First-principles data

With transition-state theory on rev-vdW-DF2//r²SCAN+rVV10 (no better than guessing on published processes), we obtain for the initial uptake of MoO2Cl2 with no inhibitor on bare Mo(110) surface relative to amorphous InGaZnO₄ with 6.9 OH nm⁻² (p_precursor = 10 Pa) (remark: this method missed its lab check on sticking probabilities; first steps on ideal surfaces, not a film's selectivity; one patch of a glass that a learned potential made; the slab has a lower form; this approach missed its lab check on selectivity; uptake on InGaZnO4 may be too high; uptake on Mo(110) may be too high) a log10 of the uptake rate on Mo(110) over that on InGaZnO4 (250 °C) of 0.2.